First-principles data

- Fe (Fm-3m, #225), (111)-oriented surface, 9.8 Å film: DFT (PBE) (remark: doubtful) WF 5.17 eV [measured: Fe (bcc, Im-3m): work function = 4.81 eV (single crystal, (111) face, photoemission)]
- MoReS4 (Pm), sheet, 2 layers: r2SCAN+D3(BJ) (remark: doubtful: the result may have an error that comes from the set-up or the analysis) WF 4.54 eV